We ran PET-OMat-S (machine-learned potential) on cubic La3Cu3Sb4 (I-43d, No. 220) (+0.75% biaxial strain in the (110) plane) and found that its cell volume per atom is 24 Å3/atom.
When rhombohedral LiYbTe2 (R-3m, No. 166) is calculated with r²SCAN (remark: 4f levels left out), the hole effective mass (harmonic mean over directions) is 0.390 mₑ.
When rhombohedral CdGd3O (R-3m, No. 166) (-3% uniaxial strain along [0001]) is calculated with PBEsol, the largest atomic spin magnetic moment is 6.934 μ_B, the strain energy is 7.073 meV/atom and the uniaxial stress (tension positive) is -3.486 GPa.
We ran SevenNet-0 (machine-learned potential) on monoclinic MgIn2Se2Te2 (C2, No. 5) (-1.2% biaxial strain in the (001) plane) and found that its cell volume per atom is 33 Å3/atom.
We ran r²SCAN on cubic W3Pb (Pm-3n, No. 223) and found that its cell volume per atom is 17 Å3/atom.
We ran rev-vdW-DF2 on Cu2CrCl6 (R3) and found that its average DOS within approximately ±0.2 eV of the Fermi level is 0.830 states/eV per atom, its spin polarization near E_F is 90.55 % and its largest atomic spin magnetic moment is 2.566 μ_B.
When delta-Pd2Al3 (P-3m1, No. 164) (+2% uniaxial strain along [1-100]) is calculated with r²SCAN, the computed E_g is 0.0 eV.
When Co3PtPd (R3m) (spins ferromagnetic) is calculated with PBEsol, the average DOS within approximately ±0.4 eV of the Fermi level is 1.052 states/eV per atom, the spin polarization near E_F is -64.11 % and the largest atomic spin magnetic moment is 1.896 μ_B.
We ran MACE-MPA-0 (machine-learned potential) on tetragonal AgAlGeO4 (I-4, No. 82) (I-4 order with 33% unlike pairs) and found that its C44 is 22.60 GPa, its frequency of the highest optical mode at Γ in the computed cell is 853.0 cm⁻¹, its energy relative to the I-4 ordering with 100% unlike pairs is 46.67 meV/atom, its polycrystalline Poisson's ratio ν (Hill average) is 0.325, its aggregate compressional wave velocity V_P is 4.412 km s⁻¹ and its shear sound speed (polycrystalline) is 2.249 km s⁻¹.
We ran GAM on AgHg2InSe4 (Ama2) and found that its cell volume per atom is 32 Å3/atom.
When orthorhombic MnAuNiAl (Pmmm, No. 47) (on the lattice of MnRhNiAl) is calculated with LDA, the average DOS within approximately ±0.2 eV of the Fermi level is 0.732 states/eV per atom, the ⟨v_F⟩ is 3.314 10⁵ m/s, the spin polarization near E_F is -56.63 %, the largest atomic spin magnetic moment is 3.165 μ_B, the magnetocrystalline anisotropy energy (positive for an easy axis) is -0.071 meV/atom and the magnetocrystalline anisotropy energy density (positive for an easy axis) is -0.938 MJ/m³.
When orthorhombic LaYAl2O6 (Imm2, No. 44) (+1.6% uniaxial strain along [100], other dimensions held) is calculated with r²SCAN, the hole effective mass (harmonic mean over directions) is 1.655 mₑ, the strain energy is 2.991 meV/atom and the uniaxial stress (tension positive) is 6.020 GPa.
When monoclinic C7H6N2S8 (C2, No. 5) is calculated with r2SCAN+D3(BJ) (remark: doubtful: a missing or small moment may come from starting with too little spin, or none), the average DOS within approximately ±0.4 eV of the Fermi level is 0.119 states/eV per atom.
When LiTiRhPb (F-43m) is calculated with HSE06, the computed E_g is 1.5 eV.
When tetragonal TiTa5Al2 (P-4m2, No. 115) (on the lattice of TiMo5Al2) is calculated with vdW-DF2, the average DOS within approximately ±0.2 eV of the Fermi level is 1.331 states/eV per atom.
We ran PET-OMat-S (machine-learned potential) on tetragonal TiAu5As (P4/mmm, No. 123) and found that its cell volume per atom is 19 Å3/atom.